First-principles data

| compound | system | theory | restoring force F acting on the recoiling Ge atom at 80.44 fs [eV/Å] | restoring force F acting on the recoiling Ge atom at 98.04 fs [eV/Å] | restoring force F acting on the recoiling Ge atom at 117.84 fs [eV/Å] | restoring force F acting on the recoiling Ge atom at 144.24 fs [eV/Å] | restoring force F acting on the recoiling Ge atom at 177.24 fs [eV/Å] |
|---|---|---|---|---|---|---|---|
| (111)-oriented Ge slab with each top Ge atom singly terminated by H | recoil ejection of Ge from the surface, kick along the outward normal to the Ge atom, which has 4 Ge-Ge bonds to the surface and lies 2.34 Å below the highest atom, 1.25 nm² cell at 0 K, one trajectory after a recoil of 11.12 eV | r2SCAN molecular dynamics | 2.89 | 2.17 | 1.33 | 0.83 | 0.46 |